{"compound": "cubic VFeCoAl", "space_group": "F4̄3m", "method": "LDA", "density of states within about 0.2 eV of the Fermi level [states/eV per atom]": 1.114, "mean Fermi velocity [10⁵ m/s]": 1.581, "spin polarisation near the Fermi level [%]": 34.55, "largest spin moment on one atom [μB]": 0.359}
{"compound": "trigonal CaAg₂S₂", "space_group": "P3̄m1", "method": "LDA (VWN)", "electron effective mass [electron masses]": 0.14}
{"compound": "trigonal MgCdMn₄Te₆", "space_group": "P3m1", "system": "using the MgCdZn₄Te₆ cell parameters", "method": "PBEsol", "magnetic moment [μB per atom]": 1.63}
{"compound": "monoclinic CsRb₂TlCl₄", "space_group": "P2/m", "method": "PBEsol", "formation energy [eV per atom]": -1.74}
{"compound": "Sc4Ag4AlGa3", "space_group": "Imm2", "method": "PBEsol", "remark": "doubtful: the cell and its end members may not have kept one structure", "energy of mixing from ScAgGa and ScAgAl in the P-6m2 structure [meV/atom]": -1.210}
{"compound": "Sc2InN3", "space_group": "Immm", "system": "+1.6% biaxial strain in the (010) plane, other dimensions held", "method": "r2SCAN", "mean distance to the nearest neighbour [Å]": 2.265, "shortest distance from N to its first shell of neighbours [Å]": 2.255, "longest distance from N to its first shell of neighbours [Å]": 2.377}
{"compound": "rhombohedral CdIn₄P₄S", "space_group": "R3m", "method": "B1WC", "calculated band gap [eV]": 1.26}
{"compound": "rhombohedral MgHgZn₃Te₅", "space_group": "R3m", "method": "MACE-MPA-0 (machine-learned potential)", "elastic constant C44 [GPa]": 14.62, "Poisson's ratio (Hill average)": 0.316, "longitudinal speed of sound in a polycrystal [km/s]": 3.404, "transverse speed of sound in a polycrystal [km/s]": 1.767, "elastic Debye temperature [K]": 185.1}